[r2SCAN, from the optical spectrum] TiMoRe (P-3m1): Drude plasma frequency = 6.16 eV
[r2SCAN+rVV10] Br2CsCu (I-4m2): static εr = 6.7
[DFT (PBEsol)] Dy2Hg2Sn (P4/mbm) (remark: 4f moments left out): magnetic moment = 0.00 μ_B/atom
[hybrid DFT (HSE06)] CsGeHSi (P3m1): calculated minimum direct band gap = 1.92 eV
[DFT (r2SCAN)] TaSeS (P63mc): volumetric mass density = 7.47 g/cm3, energy above the lowest-energy combination of other phases = 14 meV per atom, cohesive energy of the solid = 5.54 eV atom⁻¹, D(EF) = 0.57 per eV per atom
[DFT (r2SCAN)] AgAuBa (P-6m2): magnetic moment = 0.00 μ_B/atom
[DFT (r2SCAN)] NaBe2(BO3)F2 (R-3c): high-frequency dielectric constant = 2.27
[DFT (PBEsol)] BC57CdNa7 (P1), wavelength: 633, thickness: 10: smallest eigenvalue of the plasma frequency tensor = 0.72 eV, intermediate-to-maximum principal plasma frequency ratio = 0.90, optical transmission window width above the lowest-energy plasmon = 0.43 eV, reflectivity at 633 nm = 43 %, quasi-static Q_LSPR (−ε1/ε2) at 633 nm = 0.00, CIE 1976 lightness (L*) = 39